When neutral interstitial Si in Ge11Si (R3) (Si-rich case, periodic cell with 48 atoms) is calculated with r²SCAN, the E_form is 4.08 eV.
When a neutral Mo-on-W antisite defect (next to 5 S and 1 Te) in MoS3TeW (Pm) (24-atom host supercell, chemical potentials taken from the elemental phases) is calculated with vdW-DF2 (remark: doubtful: it includes the strain energy of another functional's geometry), the E_form is -0.33 eV.